Simulation summary

Task: estimate the rev-vdW-DF2 result for C$_{6}$H$_{6}$ adsorbed on Mo(110) with a precoverage of 4.5 CN nm⁻² (A = 1.12 nm²) (remark: the layer rearranges into a higher form than its reference, and a lower one may exist).
Answer: shortest bond from adsorbate C to surface Mo 2.24 Å and longest C-C bond length within the adsorbate 1.46 Å